DFT results

compound	space group	case	measured	functional	result
Ta2TiSi2C5	P3m1	-3% biaxial strain in the (11-20) plane	-	rMS-RPBEl	density of electronic states g(E) within roughly 0.2 eV on either side of the Fermi level 0.251 states/eV per atom
Mo2VC2	R-3m	-	-	DFT-r2SCAN	density of electronic states g(E) within roughly 0.2 eV on either side of the Fermi level 0.532 states/eV per atom; direction-averaged ω_p 5.157 eV; intraband plasma frequency ω_p (E ∥ ab) 5.691 eV; c-axis Drude plasma frequency 3.874 eV; ⟨ρλ⟩ (orientational average) 9.326 10⁻¹⁶ Ω m²; (ρλ)_ab 7.684 10⁻¹⁶ Ω m²
Ti₃Cu	Immm, No. 71	-	-	DFT-PBEsol	density of electronic states g(E) within roughly 0.2 eV on either side of the Fermi level 1.504 states/eV per atom; avg. Fermi velocity v_F 1.999 10⁵ m/s; Hill-averaged shear modulus G_H 29.15 GPa; isotropic Young's modulus in the Voigt–Reuss–Hill (VRH) scheme 81.26 GPa; ν (Hill average) 0.394; longitudinal sound velocity v_l (polycrystalline) 5.412 km s⁻¹
tetrataenite (NiFe)	-	-	Fe0.5Ni0.5 (alloy, Fm-3m): ordered moment 2.54 μB (single crystal, for Fe, 300 K, disordered, neutron scattering)	MS1	density of electronic states g(E) within roughly 0.2 eV on either side of the Fermi level 0.602 states/eV per atom; avg. Fermi velocity v_F 5.103 10⁵ m/s; spin polarization near the Fermi level -48.62 %; largest single-site spin moment (m_max) 2.794 μ_B